First-principles data

compound	system	method	remark	result
clean Al(111)	band of the bend of CH bonded to two C (mixed with the C-C stretch of CH bonded to two C; bend of CH bonded to two C and Ru; the 3rd highest in wavenumber of 6 such; one mode per cell) at the reacting site after the step RuCp2 → Ru(C5H5)* + C5H5*, 1.1 nm² cell	r2SCAN+rVV10	not checked against measurements; the product may have lower forms	infrared band strength per cell for out-of-plane polarisation 0.0 km/mol
heavily doped AlP (F-43m) with 3.12% substitution of P by C ([C] = 7.6×10²⁰ cm⁻³)	periodic array of neutral dopants, at the undoped r2SCAN lattice	DFT-r2SCAN	the same calculation in HSE06 missed its lab check	SOC-induced change in optical effective mass (undoped host, rigid bands, same hole concentration) 5 %
baddeleyite (ZrO₂)	pair made of a Ti-on-Zr substitution and a C-on-O substitution, charge +1, spin 1/2, on the O site with 3 Zr at a mean 2.09 Å, about C1 symmetry, nucleus: Zr with 6 O at 2.04 to 2.28 Å and 1 C at 2.39 Å, 2.39 Å from the atom with the most spin	PBEsol on HSE06 geometries	hardly checked against measurements for such a metal; this charge is never the stable one; the isotropic part lacks core polarization	⁹¹Zr anisotropic hyperfine coupling constant b (A∥ = a + 2b) -2.32 MHz
C out-diffusion at the Ni-terminated (100) face of δ-Ni₂Si	axes b < a < c, 1.9 C atoms/nm², from its most stable site 2.15 to 4.3 Å deep to that up to 2.15 Å deep	r2SCAN+rVV10 + harmonic transition-state theory on rescaled rev-vdW-DF2 geometries and vibrations	not checked against measurements; the saddle leads to a state with a displaced host atom	log₁₀[k(200 °C)/s⁻¹] 5.9; log₁₀[k(300 °C)/s⁻¹] 7.1; log₁₀[k(400 °C)/s⁻¹] 8.0
SiF₃-N(SiH₃)₂ + HF reaction in water (Si–N bond breaking, silicon nitride cluster model)	1 further explicit water, etchant at 1 mol/L, associative path	LC-ωPBE-D3(BJ)/SMD//B3LYP-D4	this method missed its lab check	Gibbs free energy of the third intermediate (adduct) relative to the separated reactants at 25 °C -13.8 kJ/mol; product-complex free energy at 25 °C, referenced to the free reactants -30.6 kJ/mol
zinc blende AlN with Zn on 4.17% of the cation sites and Ge on 4.17% of the cation sites	stress-free, one quasi-random Al44Zn2Ge2N48 cell	r2SCAN+rVV10	-	effective coordination of N atoms 4.0; average bond length lav of N 1.892 Å
Ga vacancy close to the interface between an amorphous HfO₂ layer and the amorphous InGa₃Zn₂O₈ beneath it	3.0 Å into the amorphous InGa3Zn2O8 from interface 1	TASK	one site in one model; one charge is only metastable; the glass itself may hold the carrier; the defect moves or rebonds away from this site; includes a wider rearrangement of the stack; the same calculation in HSE06 missed its lab check	Fermi level above the amorphous InGa₃Zn₂O₈ VBM at which charge states +3 and +2 have equal formation energy -0.49 eV
Si(100)-(2×1)-H phase with all dimers doubly occupied as H–Si–Si–H	band of the rock of CH3 bonded to C (mixed with the C-C stretch of CH3 bonded to C; the 3rd highest in wavenumber of 5 such; 5 modes per cell) at the reacting site after the step Si-H* + Mo(NtBu)2(NMe2)2 → Si-Mo(NtBu)2(NMe2)* + HNMe2, 1.2 nm² cell	r2SCAN+rVV10	not checked against measurements; the product may have lower forms	infrared band strength per cell for out-of-plane polarisation 0.1 km/mol